r2SCAN ΔSCF on r2SCAN+rVV10 geometries predicts that a C atom (in CH3; bonded to 3 H, and to Si of the surface) of reacted AlMe3 (split into C2H6Al (on Ge) and CH3 (on Si)) on H/Si₀.₅Ge₀.₅(100)-(2×1) with two H per dimer, one on each atom (coverage 0.82 per nm²) (remark: not checked against measurements; one random arrangement of the alloy; other products may be lower) has a core-level C 1s binding-energy shift (relative to C bonded to 3 H and Al in gaseous AlMe3) of -0.62 eV, an initial-state part of the C 1s shift (relative to C bonded to 3 H and Al in gaseous AlMe3) of 1.33 eV and a final-state (screening) part of the C 1s shift (relative to C bonded to 3 H and Al in gaseous AlMe3) of -1.95 eV.